DFT results

HSE06 with spin–orbit coupling run on famatinite Cu3SbS4 in I-42m finished: undoped electrical conductivity over relaxation time along the a axis at 300 K = 0.00063 ×10¹⁸ per Ω m s, undoped electrical conductivity over relaxation time along the a axis at 600 K = 0.13 ×10¹⁸ per Ω m s, undoped electrical conductivity over relaxation time along the a axis at 900 K = 1.0 ×10¹⁸ per Ω m s, intrinsic σ/τ along c at 300 K = 0.00054 ×10¹⁸ per Ω m s, intrinsic σ/τ along c at 600 K = 0.10 ×10¹⁸ per Ω m s, intrinsic σ/τ along c at 900 K = 0.73 ×10¹⁸ per Ω m s
r2SCAN run on π-ErBO3, at 300 K finished: upper cut-off frequency enclosing 50% of the integrated spectral thermal conductivity κ(ω) for 100 nm grains = 70 cm-1, upper cut-off frequency enclosing 90% of the integrated spectral thermal conductivity κ(ω) for 100 nm grains = 274 cm-1
HSE06 with spin–orbit coupling run on CaGeSe2 in Pm, electrons finished: S at carrier concentration 1e+18 cm⁻³ and T = 600 K = -470 μV/K, S at carrier concentration 1e+19 cm⁻³ and T = 600 K = -277 μV/K, S at carrier concentration 1e+20 cm⁻³ and T = 600 K = -116 μV/K
r2SCAN+rVV10 run on AlSiAsSe in P3m1, at 600 K finished: lattice thermal conductivity (k_L) = 13 W/m·K, lattice thermal conductivity κ_l in the absence of isotopic disorder = 13 W/m·K, lattice thermal conductivity including grain-boundary scattering (100 nm grains) = 7.5 W/m·K, phonon thermal diffusivity D_ph = 7.8 mm²/s, ρc_v = 1.67 MJ/(m³ K), anharmonic linewidth/frequency (heat-capacity-weighted, %) = 1.1
HSE06 with spin–orbit coupling run on BiInO3 in R3c, electrons finished: (S²σ/τ)_max at T = 300 K = 14 ×10¹⁰ W/(m K² s), (S²σ/τ)_max at T = 600 K = 30 ×10¹⁰ W/(m K² s), (S²σ/τ)_max at T = 900 K = 36 ×10¹⁰ W/(m K² s)
r2SCAN run on BaLu2O4 in Pnma, at 600 K finished: κ_L along a = 2.8 W/m·K, κ_L along b = 5.2 W/m·K, κ_lat (c axis) = 2.5 W/m·K
r2SCAN with spin–orbit coupling run on SeS2 in C2, holes finished: S at carrier concentration 1e+18 cm⁻³ and T = 600 K = 643 μV/K, S at carrier concentration 1e+19 cm⁻³ and T = 600 K = 445 μV/K, S at carrier concentration 1e+20 cm⁻³ and T = 600 K = 252 μV/K, S at carrier concentration 1e+21 cm⁻³ and T = 600 K = 99 μV/K
r2SCAN run on CaCu2SnS4 in I-42m finished: frequency of the strongest IR mode = 220 cm-1, band strength A of the most intense IR absorption = 511 km/mol, ΣI_IR = 1934 km/mol, highest polar LO phonon frequency = 365 cm-1